DFT results

Crystal  Method  Result
CuGaSe$_{2}$(110) [I$\bar{4}$2d]/ZnSnP$_{2}$(110) [I$\bar{4}$2d]  r²SCAN+rVV10 with HSE06 band edges  valence band offset (CuGaSe$_{2}$ relative to ZnSnP$_{2}$) 0.0405 eV; conduction band offset (CuGaSe$_{2}$ relative to ZnSnP$_{2}$) -0.313 eV
TeO$_{2}$(100) [P4$_{1}$2$_{1}$2]/La$_{2}$Pd$_{2}$O$_{5}$(111) [P4$_{2}$/m]  r²SCAN+rVV10 with HSE06 band edges  valence band offset (TeO$_{2}$ relative to La$_{2}$Pd$_{2}$O$_{5}$) -0.916 eV; conduction band offset (TeO$_{2}$ relative to La$_{2}$Pd$_{2}$O$_{5}$) 0.349 eV
Ba$_{3}$V$_{2}$O$_{8}$(0001) [R$\bar{3}$m]/BaSnO$_{3}$(100) [Pm$\bar{3}$m]  r²SCAN+rVV10 with HSE06 band edges  valence band offset (Ba$_{3}$V$_{2}$O$_{8}$ relative to BaSnO$_{3}$) -0.967 eV; conduction band offset (Ba$_{3}$V$_{2}$O$_{8}$ relative to BaSnO$_{3}$) 1.79 eV
KNO$_{3}$(11$\bar{2}$0) [R3m]/CuGaS$_{2}$(110) [I$\bar{4}$2d]  r²SCAN+rVV10 with HSE06 band edges  valence band offset (KNO$_{3}$ relative to CuGaS$_{2}$) -3.22 eV; conduction band offset (KNO$_{3}$ relative to CuGaS$_{2}$) -0.346 eV